Formula  Symmetry  System  Method  Remark  Result
amorphous In-Ga mixed oxide with a molar In-to-Ga ratio of 2:1  -  In atom (neighbours O at 2.07, 2.08, 2.19, 2.20 and 2.24 Å; nearest metal Ga at 3.28 Å; 2.59 Å from the defect) at an O vacancy (charge +2; the missing O was bonded to 2 In and 1 Ga; nearest metals Ga at 1.8 Å, In at 2.5 Å, In at 2.6 Å, In at 2.9 Å and In at 3.4 Å)  LAK on r2SCAN geometries  such values missed their lab check, which had only other elements; a learned potential made the glass; includes a lasting rearrangement of the glass  indium-115 quadrupolar coupling C_Q 210 MHz; quadrupole asymmetry parameter η 0.81
amorphous MoO$_{3}$ surface bearing 4.1 OH groups per square nanometer, a model of the native oxide on Mo metal  -  reaction O-H* + MoO2Cl2 → O-MoO2Cl* + HCl at a full inhibitor layer of aniline (bound by aniline + OH* → C6H6N* + H2O; 2.7 per nm²), at a gas pressure of 10 Pa, in a 1.46 nm² simulation cell  transition-state theory on r2SCAN+rVV10  not checked against measurements; from a constrained structure, not a true saddle; one patch of a glass that a learned potential made; with estimated vibrations  Arrhenius activation energy of the reaction from the adsorbed state at 400 °C 0.88 eV; log10 of the first-order pre-exponential factor for reaction of the adsorbed species in s⁻¹ at 400 °C 13.2; base-10 logarithm of the unimolecular rate constant from the adsorbed state in s⁻¹ at 400 °C 6.7; base-10 logarithm of the reverse rate coefficient in s⁻¹ at 400 °C 8.9; log10 of the reactive sticking probability at 400 °C -5.4
perovskite (CaTiO$_{3}$)_8 containing 4 Ca-site La and 4 Ti-site Ga  -  one special quasirandom structure, stress-free  DFT (LDA)  not checked against measurements; the perovskite cell's tilts and polarity may come from its cation order  excess energy over a mechanical mixture of 0.5 perovskite CaTiO$_{3}$ and 0.5 perovskite LaGaO$_{3}$ 34.2 meV per formula unit
OH-terminated amorphous InGaZnO$_{4}$ (6.9 OH nm⁻²)  -  Cl atom (bonded to Ta; Cl-Ta 2.29 Å; one of 2 alike) of intact adsorbed TaCl5, coverage 0.86 × 10¹⁴ cm⁻²  HSE06 ΔSCF on r2SCAN+rVV10 geometries  not checked against measurements; one small patch, and a learned potential made the glass; the surface is metastable, as it has a lower form; at best metastable, as a reacted form is lower; a bond of the surface opens  ΔBE(Cl 2p3/2) vs. Cl bonded to Ta at 2.32 Å in TaCl$_{5}$(g) -1.55 eV
otherwise H-passivated Si(001)-2×1 surface with rebonded SB steps  -  reaction B(CH3)3(g) → B(CH3)2* + CH3* (dissociative adsorption) at two neighbouring rebonded atoms at a step's foot (bare Si and bare Si), in-plane supercell area 4.73 nm²  r2SCAN+rVV10  this method missed its lab check on barriers  ΔE‡ (from the adsorbed state) 0.19 eV; transition-state energy relative to the separated reactants -0.42 eV; reverse barrier height E$_{b}$,rev 1.90 eV
H-terminated Si(001)-(2×1) with one subsurface Ge atom directly below the reaction site  -  reaction Si2H6(g) + H* → SiH3* + SiH4(g) (exchange with a surface group; the molecule's Si atom gives one of its own H atoms to the leaving group, and takes the surface's) at a surface Si atom, in-plane supercell area 2.36 nm²  ωB97M-V//r2SCAN+rVV10 with a CCSD(T) cluster correction  not checked against measurements  ΔE‡ (from the adsorbed state) 2.02 eV; transition-state energy relative to the separated reactants 1.55 eV; E$_{a}$,rev (from adsorbed products) 2.07 eV; energetic span of the reaction path, desorption included (largest rise from any state to a later one) 2.02 eV
GeCl$_{4}$/a-HfO$_{2}$ with 6.7 surface OH groups per nm²  -  coverage 0.84 per nm², reacted: split into GeCl3 (on O) and Cl (on Hf), 1 Ge-Cl bond opened  RPBE-D3//r2SCAN+rVV10  not checked against measurements; one small patch, and a learned potential made the glass; other products may be lower  reactive adsorption energy E$_{ads}$ vs. gas-phase adsorbate (more negative = stronger binding) -1.24 eV
amorphous Al$_{2}$O$_{3}$ surface with an OH density of 7.2 nm⁻²  -  reaction InCp → In* + C5H5* (InCp = (cyclopentadienyl)indium), at a gas pressure of 10 Pa, in a 1.11 nm² simulation cell  transition-state theory on rev-vdW-DF2//r2SCAN+rVV10  this method missed its lab check on sticking probabilities; a higher saddle may lie on the way; one patch of a glass that a learned potential made; other bonds change too; the adsorbed molecule has a nearly broken bond; the slab has a lower form; with estimated vibrations  base-10 logarithm of the unimolecular rate constant from the adsorbed state in s⁻¹ at 250 °C 4.2
overlayer of Al$_{2}$O$_{3}$ on (001)-oriented InP terminated by indium atoms  -  model's 48 P atoms bonded to four In in the InP in a stack  PBEsol on HSE06 geometries  atoms' shifts narrowly missed their lab check; one small model of the interface  mean initial-state P 2p binding energy shift relative to the average in the InP interior -0.02 eV; lowest initial-state P 2p BE shift with respect to the average line position in the InP interior -0.47 eV; maximum initial-state P 2p binding energy with the mean line inside the InP taken as zero 0.18 eV
GaAl$_{7}$N$_{8}$  Cm, No. 8  Mo in an interstitial position, ordered alloy  hybrid DFT (HSE06)  the guest may have taken a host atom's site  d$_{min}$(Mo–N), q = +5 1.89 Å
amorphous In-Ga-Zn oxide (In:Ga:Zn = 5:1:3)  -  In atom (with a share of the trapped electrons; neighbours O at 2.13, 2.23, 2.29, 2.31 and 2.50 Å; nearest metal In at 2.98 Å; 1.99 Å from the defect) at an O vacancy (charge 0; the missing O was bonded to 2 In, 1 Ga and 1 Zn; nearest metals In at 1.6 Å, In at 2.0 Å, Zn at 2.5 Å, Ga at 2.8 Å and Zn at 3.6 Å)  DFT (r2SCAN)  a learned potential made the glass  excess s-electron population in the atomic sphere over that of the same atom in the absence of the defect 0.08
tetragonal PbTiO3  P4mm  Cu on Pb's site  DFT (r2SCAN)  -  d$_{min}$(Cu–O), q = +1 1.83 Å; off-center displacement of Cu (charge state +1) 1.41 Å; d$_{min}$(Cu–O), q = 0 1.92 Å; off-center displacement of Cu (charge state 0) 1.33 Å; d$_{min}$(Cu–O), q = -1 2.04 Å; off-center displacement of Cu (charge state -1) 1.50 Å